Simulation summary

AgZn2GaTe4 in P-42m / r²SCAN+rVV10 / computed band gap: 0.48 eV
monoclinic Br1 Nb1 Te4 in C2/c, no. 15 / HSE06 hybrid DFT / computed band gap: 0.70 eV
NaCaBi in Pnma / DD-r²SCANH with spin-orbit coupling / computed band gap: 1.04 eV
elpasolite Cs₂NaInF₆ / HSE06 hybrid DFT / computed band gap: 7.91 eV
triclinic Li1 N6 Na1 in P1̄, no. 2 / DD-r²SCANH / computed band gap: 7.34 eV
ThRh4Si6 in P-6m2 / r2SCAN meta-GGA / computed band gap: 0.00 eV
rhombohedral Nb1 O3 Rb1 in R3m, no. 160 / DFT (PBEsol) / computed band gap: 2.44 eV
orthorhombic Cu1 Na2 P1 in Cmcm, no. 63 / rev-vdW-DF2 / computed band gap: 0.66 eV
ThNBr in P4/nmm, start: r²SCAN / GW (G₀W₀@r²SCAN) / computed band gap: 4.25 eV
orthorhombic Au1 Rb1 in Cmcm, no. 63 / r2SCAN meta-GGA / computed band gap: 0.33 eV
trigonal Br1 Mo1 Se3 Ta1 in P3m1, no. 156 / HSE06 hybrid DFT / computed band gap: 0.75 eV
RaSrMg2Se4 in Cm / r²SCAN+rVV10 / computed band gap: 2.75 eV